formula & symmetry & functional & distance to the next valence band [eV] \\
\hline
rhombohedral Na$_{3}$Tl$_{3}$PdO$_{8}$ & R$\bar{3}$m, #166 & DFT-r2SCAN & 0.00 \\